DFT results

r²SCAN predicts that a Ga atom (bonded to 5 O; 3.68 Å from the defect) at an O vacancy holding two H (charge 0; as two H on metals; the missing O was bonded to 2 In and 2 Ga; nearest metals Ga at 2.0 Å, Ga at 2.0 Å, In at 2.6 Å, In at 2.6 Å and Ga at 3.5 Å) in amorphous In-Ga-O with In:Ga = 2:1 (remark: such values missed their lab check; a learned potential made the glass) has a ⁷¹Ga NMR quadrupolar coupling parameter C_Q of 26.0 MHz and an electric field gradient asymmetry parameter of 0.53.